Crystal, Symmetry, System, Functional, Result
CsGaO2, "Fd-3m, no. 227", -, r2SCAN meta-GGA, computed energy gap 3.84 eV
Ni12AlAgCu2, P-1, -, r2SCAN meta-GGA, distance from silver to the furthest atom in its first coordination sphere 2.583 angstrom
AgCuCdSiTe4, "I-4, no. 82", "(001) biaxial strain, ε = -0.8%", PET-OMat-S (machine-learned potential), volume per atom 30.3 A^3/atom
BaPtTeS6, "P-31c, no. 163", -, r2SCAN meta-GGA, hole eff. mass (directional harmonic avg.) 1.874 m₀; energy relative to the ordered P312 structure 0.127 meV atom⁻¹
γ-MoNi3, -, "(010) biaxial strain, ε = -2.4%", HSE06 hybrid DFT, D(E) averaged from about 0.2 eV below to about 0.2 eV above E_F 0.504 states/eV per atom; energy relative to the unstrained structure 20.19 meV atom⁻¹; half-trace of the in-plane stress tensor (compression negative) -12.13 GPa
Y2NiPdGe, "Imm2, no. 44", -, PET-OMat-S (machine-learned potential), lowest zone-center optical phonon frequency (negative if imaginary) 82.64 1/cm
Ca2LuPd7P3, "I-4m2, no. 119", -, r2SCAN meta-GGA, lowest zone-center optical phonon frequency (negative if imaginary) 57.92 1/cm
Cu3Ga, "Fm-3m, no. 225", -, OFR2, D(E) averaged from about 0.2 eV below to about 0.2 eV above E_F 0.267 states/eV per atom; mean magnitude of the group velocity on the Fermi surface 11.74 10⁵ m/s